Simulation summary

Compound & Symmetry & System & Functional & Remark & Result \\
\hline
the aqueous cleavage of the Si-O bond of SiF3-OSiH3 (a cluster model of SiO2) by OH⁻ & - & 4 further explicit waters, etchant at 1 mol/L, associative path & LC-ωPBE-D3(BJ)/SMD//B3LYP-D4 & this method missed its lab check; no saddle was found, so a constrained structure stands in for it; in ωB97M-V/SMD it lies below a neighboring minimum, so is no barrier from that side & Gibbs free energy difference ΔG at 25 °C of transition state 1 (Si-O formation accompanied by H transfer) with respect to the sum of the isolated reactants 32.4 kJ/mol \\
amorphous In-Ga-Zn oxide (In:Ga:Zn = 1:4:1) & - & Zn atom (bonded to 4 O at 1.92 to 2.07 Å), defect-free, quenched sample 6 & HSE06 on r2SCAN geometries & such values missed their lab check; a learned potential made the glass & ⁶⁷Zn quadrupolar coupling constant C_Q -21.4 MHz \\
F adatom on Pd(100) & - & - & transition-state theory on r2SCAN+rVV10 with PBEsol's prefactor & this method missed its lab check on barriers; the slab's magnetism may be an artefact; only a scale, as the barrier is under 3 kT & hopping rate per path in the easiest direction at 25 °C 1.5e+12 s⁻¹; hopping rate per path in the easiest direction at 100 °C 1.9e+12 s⁻¹; hopping rate per path in the easiest direction at 250 °C 2.6e+12 s⁻¹; hopping rate per path in the easiest direction at 400 °C 3.1e+12 s⁻¹ \\
amorphous LaAlO3 & - & one Ne atom, at one cell's bottleneck, in a ring of 2 Al, 2 La and 4 O atoms, centred 1.82 Å from the nearest atom of the undisturbed glass, closest contact Ne to O 2.22 Å & r2SCAN on r2SCAN+rVV10 geometries & not checked against measurements; a learned potential made the glass & permeation energy barrier ΔE$_{perm}$ (top of the easiest pathway through the glass, with the free gas as zero) 1.78 eV; E$_{TS}$ − E$_{min}$ for diffusion (TS: highest point of the easiest path through the glass, min: lowest-energy site) 1.53 eV \\
scission of the silicon–oxygen bond of Si(OH)$_{3}$-OC(O)CH$_{3}$, a cluster model of deposited SiO$_{2}$, by HF in water & - & 3 additional explicit water molecules, 1 M etchant, associative mechanism & ωB97M-V/SMD//B3LYP-D4 & this method missed its lab check & contribution of the gas-phase electronic energy to Δ‡G at T = 25 °C 1.4 kJ/mol; implicit solvation contribution to the free energy barrier at 25 °C -18.8 kJ/mol; zero-point energy contribution to the Gibbs free energy of activation at 25 °C 5.2 kJ/mol; thermal enthalpy term in the activation free energy at 25 °C -0.7 kJ/mol; activation entropy term −TΔS‡ at 25 °C 51.9 kJ/mol \\
4H-SiC & - & rhodium at an interstitial site (Rh$_\text{i}$), 4H polytype, charge +1, spin 1, about C3v symmetry, nucleus: Si with 4 C at 1.86 to 1.95 Å and 1 Rh at 2.57 Å, 2.57 Å from the atom with the most spin, mean of 3 alike & r2SCAN on HSE06 geometries & the ground state is unsure; the isotropic part lacks core polarization & ²⁹Si Fermi contact term -12.7 MHz; axial spin-dipolar term b of the ²⁹Si A-tensor (A∥ = a$_{iso}$ + 2b) 0.72 MHz \\
reactant complex of the gas-phase abstraction CuCl + GeH3 → Cu + GeH3Cl & - & spin multiplicity 2 & ωB97X-D3(BJ) & - & ΔS with respect to the free reactants at 298 K and 1 bar -127.7 J/(mol K); Cu–Ge bond length (additional bond between the reactants) 2.31 Å; Mayer bond order of the additional Cu–Ge bond between the two reactants 0.72; Cu–H bond length (additional bond between the reactants) 1.64 Å; Mayer bond order of the additional Cu–H bond between the two reactants 0.42; sum of Hirshfeld atomic charges Σq over the fragment from reactant 1 -0.07 e \\
fluorinated monoclinic HfO2(-111), with 18.3 F per nm² & - & S atom (bonded to H and C, and to Hf of the surface) of intact adsorbed BuSH, coverage 0.76 per nm² & r2SCAN on r2SCAN+rVV10 geometries & the surface is metastable, as it has a lower form; a bond of the surface opens & ground-state q$_{Bader}$(S) -0.05 e; Q$_{Bader}$ of S (final state, incl. core-hole charge) -0.06 e; core-hole-induced increase in the adsorbate's Bader electron count (overestimates CT) 0.17 \\
near-interfacial H_i defect in the a-HfO$_{2}$/single-layer WS$_{2}$ heterostructure & - & interface 1, 0.4 Å deep in monolayer WS$_{2}$, binds 1 O when in charge state +1 and 1 Hf when in charge state -1 & TASK & one site in one model; one charge is only metastable; the same calculation in HSE06 missed its lab check & energy separation from the monolayer WS$_{2}$ VBM up to the (+1/0) transition level 3.84 eV \\
acetylacetonate deligation of adsorbed Al(acac)(CH$_{3}$)$_{2}$ to Al(CH$_{3}$)$_{2}$* + acac* on the Ni(111) surface & - & acac: acetylacetonate & harmonic transition-state theory on RPBE//rev-vdW-DF2 & a pose with a barely broken bond is lower; DFT didn't follow the whole path; the reactant is unbound in this method, so this means little & log10 k$_{fwd}$ (s⁻¹) at 200 °C 5.0; log10 k$_{fwd}$ (s⁻¹) at 300 °C 6.5; log10 k$_{fwd}$ (s⁻¹) at 400 °C 7.6 \\
near-interface C_O with added F in a-SiO$_{2}$/a-InGaZnO$_{4}$ (model 2) & - & in the amorphous InGaZnO$_{4}$, 1.9 Å away from interface 1 & DFT-r2SCAN & one site in one model; a metastable level in HSE06; the glass itself may hold the carrier; includes a wider rearrangement of the stack; its depth differs with its charge; the same calculation in HSE06 missed its lab check & +2/+1 CTL referenced to the VBM of amorphous InGaZnO$_{4}$ 1.20 eV \\
a-SiO$_{2}$ (1.4 free OH nm⁻²) & - & etch step (*O)3Si(OH) + HF(g) → (*O)2SiF(OH) + *OH (HF breaking the Si-O back bond, with a neighbouring group of the surface as the proton's relay), reacting Si initially has O nearest neighbors at 1.62, 1.63, 1.65 and 1.66 Å and loses its bond to the one at 1.63 Å, 1.45 nm² cell & RPBE//r2SCAN+rVV10 & not checked against measurements; one patch of a glass that a learned potential made; one site of one small amorphous model; the surface is metastable, as it has a lower form & energy of reaction from isolated reactants to product at the most favorable site sampled -1.40 eV \\
ZrHfO$_{4}$ & Pc & tungsten atom occupying a hafnium lattice site adjacent to an aluminum atom occupying a hafnium lattice site (W$_\text{Hf}$–Al$_\text{Hf}$), polar orthorhombic phase, Hf and Zr in alternate (001) planes, charge -1, spin 1, about C1 symmetry, nucleus: O with 1 W at 2.06 Å, 1 Hf at 2.13 Å and 1 Zr at 2.14 Å, 2.06 Å from the atom with the most spin & PBEsol on HSE06 geometries & - & isotropic ¹⁷O hyperfine constant A$_{iso}$ 3.12 MHz; anisotropic ¹⁷O hyperfine coupling constant b (A∥ = a + 2b) 2.14 MHz; ¹⁷O quadrupole coupling constant 2.38 MHz; site spin magnetisation (Voronoi-cell integration) 0.084 electrons \\
MgO & - & nickel atom occupying a magnesium lattice site (Ni$_\text{Mg}$), M$_{tot}$ = 2 μ_B at q = 0, M$_{tot}$ = 1 μ_B at q = -1 & HISS & such values missed their lab check & emission FWHM at 0 K for hole capture in charge state -1 0.76 eV \\
GeS$_{2}$ in non-crystalline form & - & one CO2 molecule, at rest in the lowest-energy site of one cell, centered 1.25 Å from the nearest atom of the pristine glass, shortest contact O–S 3.12 Å & r2SCAN+rVV10 & a learned potential made the glass; a structure isn't fully relaxed & highest harmonic eigenfrequency of the guest with the glass immobilised 2400 cm-1; 2nd highest harmonic vibrational wavenumber of the guest in the rigid glass 1350 cm-1; rigid-host harmonic frequency ω of guest mode 3 (in descending order of frequency) 630 cm-1; harmonic wavenumber ν̃ of the 4th highest guest mode in a rigid glass matrix 620 cm-1; harmonic wavenumber ν̃ of the 5th highest guest mode in a rigid glass matrix 120 cm-1; harmonic wavenumber ν̃ of the 6th highest guest mode in a rigid glass matrix 110 cm-1 \\
α-Al$_{2}$O$_{3}$ & R$\bar{3}$c & zirconium atom occupying an aluminum lattice site adjacent to a silicon atom occupying an aluminum lattice site (Zr$_\text{Al}$–Si$_\text{Al}$), charge 0, atom: O with 1 Si at 1.72 Å and 3 Al at 1.89 to 2.13 Å, 1.7 Å from the defect & DFT-r2SCAN & - & O Bader charge q (ground state) -1.68 e; Δq$_{Bader}$(O) relative to the pristine bulk -0.01 e \\
amorphous In-Zn-O with In:Zn = 2:1 & - & O atom (bonded to 4 In; 3.77 Å from the defect) at an O vacancy (charge +2; the missing O was bonded to 3 In; nearest metals In at 2.1 Å, In at 2.5 Å, In at 2.8 Å, Zn at 3.0 Å and Zn at 3.3 Å) & HSE06 on r2SCAN geometries & such values missed their lab check; a learned potential made the glass; includes a lasting rearrangement of the glass & ¹⁷O C_Q 3.45 MHz \\
a-Si$_{2}$N$_{2}$O with coverages of 1.7 nm⁻² for NH$_{2}$, 3.4 nm⁻² for OH and 3.4 nm⁻² for NH & - & etch step (*NH)(*O)Si(OH)2 + H2O(g) → (*O)Si(OH)3 + *NH2 (H2O breaking the Si-N back bond, with a neighbouring group of the surface as the proton's relay; once the site has reacted with 1 H2O), scission of the 1.71 Å bond at the Si with starting bonds Si-O 1.62, 1.63, 1.66 Å and Si-N 1.71 Å, in-plane cell area 1.18 nm² & r2SCAN+rVV10 & this method missed its lab check on barriers; its edge-sharing tetrahedra may be unusually reactive; one patch of a glass that a learned potential made; one site of one small amorphous model; the surface is metastable, as it has a lower form & ΔE‡ relative to the adsorbed reactants 2.29 eV; ΔE‡ measured from the separated reactants 1.54 eV; reverse activation energy 0.68 eV \\
amorphous Si$_{3}$N$_{4}$ surface terminated with 4.3 NH$_{2}$ and 4.3 NH per nm² & - & etch step (*N)2SiF2 + HF(g) + NH3(g) → (*N)SiF3 + *NH + NH3(g) (HF breaking the Si-N back bond, with NH3 as the proton's relay; once the site has reacted with 1 HF), Si center, neighbors before reaction F (1.59 Å), F (1.60 Å), N (1.71 Å) and N (1.73 Å), scission of the 1.71 Å bond, 1.16 nm² cell & rev-vdW-DF2//r2SCAN+rVV10 & not checked against measurements; its edge-sharing tetrahedra may be unusually reactive; one patch of a glass that a learned potential made; one site of one small amorphous model; the surface is metastable, as it has a lower form & reaction energy from separated reactants to separated products -0.77 eV; energy of the adsorbed products relative to the separated reactants -1.05 eV \\
oxygen vacancy in amorphous In–Sn–O (In:Sn = 5:1) & - & E$_{F}$ at the CBM, referenced to ½O$_{2}$ & DFT-r2SCAN & a learned potential made the glass; not checked against measurements; some of its traps are shallow in r2SCAN, and may ionise in a larger cell; at some sites another trap is over 1 eV lower & σ(E$_{f}$) over sites, q = 0 0.83 eV \\
amorphous Ga-Zn-O with Ga:Zn = 1:2 & - & O atom (bonded to 1 Ga and 2 Zn; 3.31 Å from the defect) at an O vacancy holding one H (charge +1; as H on metal; the missing O was bonded to 1 Ga and 2 Zn; nearest metals Ga at 1.8 Å, Zn at 1.9 Å, Zn at 2.6 Å, Zn at 3.4 Å and Ga at 3.4 Å) & LAK on r2SCAN geometries & such values missed their lab check; a learned potential made the glass & ¹⁷O C_Q 4.47 MHz \\
reaction Rh(CH2CHCH2)(CO)2* → Rh(CO)2* + CH2CHCH2* on Si-terminated MnP-type RhSi(011) (axes b < a < c) precovered with 7.6 I per nm² & - & lateral cell area: 1.58 nm² & RPBE//rev-vdW-DF2 & the surface itself rearranges; the layer rearranges into a higher form than its reference, and a lower one may exist; only an estimate, as no saddle converged; it binds differently on the clean surface & difference in gas-referenced transition-state energy between the covered and clean surfaces (covered − clean) 5.63 eV \\
gas-phase ligand exchange Ir(EtCp)(CO)2 + Al(CH3)3 → Ir(CH3)(CO)2 + Al(EtCp)(CH3)2 & - & - & ωB97X-D3(BJ) & - & ΔS$_{TS}$ (298 K, 1 bar, singlet, step 1 of 2, vs. separated reactants) -203.1 J/(mol K); ZPE correction to the TS enthalpy relative to the isolated reactants (singlet surface, step 1 of 2) 4.0 kJ/mol \\
VN & P-6m2 & Mo on V's site & DFT-r2SCAN & - & q$_{Bader}$(Mo) 1.47 e; local magnetic moment on Mo 0 μ_B; relaxation volume 3.2 Å^3; nearest Mo–N separation 2.08 Å; nearest Mo–V separation 2.66 Å \\
the reaction HCHO* → CH2* + O* on Hf/N-terminated HfN(100) & - & - & harmonic transition-state theory on RPBE//rev-vdW-DF2 & - & log10 k$_{fwd}$ (s⁻¹) at 200 °C 4.4; log10 k$_{fwd}$ (s⁻¹) at 300 °C 6.0; log10 k$_{fwd}$ (s⁻¹) at 400 °C 7.1; 300 °C reverse rate constant per site at unit coverages, log10(k/s⁻¹) 2.6; log10 of the reaction probability per gas-surface collision at 300 °C 0.0 \\
C & Fd-3m & interstitial F, charge +1 & HSE06 (partly with r2SCAN force constants) + T-matrix & not checked against measurements; from a small supercell, whose images affect the defect strongly; rough, as an atom is too loosely held to be harmonic & lowest resonance frequency in phonon scattering from the phase shifts, including broad resonances 2.3 THz \\
GaN & - & interstitial nitrogen adjacent to an aluminum atom occupying a gallium lattice site (N$_\text{i}$–Al$_\text{Ga}$), charge 0, C1 symmetry, local vibrational mode: the highest of 6, mainly a stretch of N-N & RPBE at r2SCAN's lattice & - & harmonic frequency 1207 cm-1 \\
amorphous In-Ga-O with In:Ga = 2:1 & - & H atom (neighbours Ga at 1.90 Å (which has 4 O), In at 1.95 Å (4 O), In at 2.43 Å (5 O); nearest O at 2.47 and 2.51 Å) at an O vacancy holding one H (charge +1; as H on metal; the missing O was bonded to 2 In and 1 Ga; nearest metals Ga at 2.0 Å, In at 2.1 Å, In at 2.2 Å, In at 3.4 Å and In at 3.6 Å) & LAK on r2SCAN geometries & such values missed their lab check, which had only other elements; a learned potential made the glass; includes a lasting rearrangement of the glass & C_Q(²H) 0.030 MHz; quadrupolar asymmetry parameter η$_{Q}$ 0.86 \\
a-In–Ga–Zn–O with cation ratio In:Ga:Zn = 2:1:3 & - & In atom (bonded to 6 O; 3.86 Å from the defect) at an O vacancy holding one H (charge -1; as H on metal; the missing O was bonded to 2 In and 2 Zn; nearest metals Zn at 1.8 Å, Zn at 1.9 Å, In at 2.4 Å, In at 3.1 Å and Zn at 3.5 Å) & DFT-r2SCAN & such values missed their lab check, which had only other elements; a learned potential made the glass; the structure isn't a minimum in HSE06; it may ionize in a larger cell; metals trap two of the electrons, and in HSE06 such forms are almost never as stable as charge +1; the sign means little, as η is near 1 & C_Q (e²qQ/h) of ¹¹⁵In 166 MHz; quadrupolar asymmetry parameter η$_{Q}$ 0.91 \\
reaction Co(tmeda)(CH3)Cl* + H* → Co(tmeda)Cl* + CH4* on Al/Co-terminated CoAl(110) & - & tmeda: tetramethylethylenediamine & r2SCAN+rVV10//rev-vdW-DF2 & this method puts whole depositions too far uphill; the energy of spin polarization is rev-vdW-DF2's; the slab's lower magnetic state isn't used & reaction energy for separately adsorbed reactants and products -0.07 eV \\
the aqueous cleavage of the Si-O bond of Si(OSiH3)(OH)2-OSiH3 (a cluster model of SiO2) by F⁻ & - & 2 further explicit waters, etchant at 1 mol/L, associative path & ωB97M-V/SMD//B3LYP-D4 & this method missed its lab check; the change with temperature is unreliable & activation free energy at 80 °C (largest rise from the reactants or any earlier minimum) 61.9 kJ/mol; log₁₀(k$_{TST}$/s⁻¹) per bond (80 °C, [etchant] = 1 M) 3.7 \\
monoclinic Ga$_{2}$O$_{3}$ & - & vacant gallium site adjacent to a sulfur atom occupying an oxygen lattice site (Vac$_\text{Ga}$–S$_\text{O}$), charge 0, spin 1/2, on the Ga site with 4 O at a mean 1.84 Å and the O site with 3 Ga at a mean 1.87 Å, about C1 symmetry, nucleus: Ga with 3 O at 1.83 to 1.87 Å and 1 S at 2.30 Å, 2.3 Å from the atom with the most spin & r2SCAN on HSE06 geometries & a lower, rearranged state exists; the isotropic part lacks core polarization; in a test radical the isotropic part was over 25% off the all-electron value & isotropic hf interaction constant a of ⁶⁹Ga -86.0 MHz; ⁶⁹Ga anisotropic hyperfine parameter b (A∥ = a + 2b) 3.47 MHz \\